First-principles data

We ran r²SCAN on an O vacancy near the interface of Hf0.5Zr0.5O2/SiO2 on the Si(001) substrate (1.7 Å into the amorphous SiO2 from interface 3, the second interface of SiO2 with Hf0.5Zr0.5O2, at a site bonded to 2 Si) (remark: one site in one model; a metastable level in HSE06; not converged with the cell's size; the same calculation in HSE06 missed its lab check) and found that its energy of the +2/+1 charge transition level above the valence-band maximum of silicon is 0.64 eV.
We ran HSE on a silicon dangling bond with three silicon back bonds near the interface of Al2O3 on SiO2/Si(001) (0.5 Å below the upper SiO2/Si(001) interface (interface 1), in the Si) (remark: one site in one model; one charge is only metastable; this method failed its lab check) and found that its energy of the +1/0 charge transition level above the valence-band maximum of silicon is -0.16 eV, its separation of the Si conduction-band bottom from the +1/0 charge-state transition level, E_CBM − ε is 1.29 eV, its defect level (+1/0) above E_V of a-SiO2 is 3.65 eV, its trap level (+1/0) below E_C of a-SiO2 is 3.82 eV, its defect level (+1/0) above E_V of a-Al2O3 is 3.25 eV and its trap level (+1/0) below E_C of a-Al2O3 is 2.18 eV.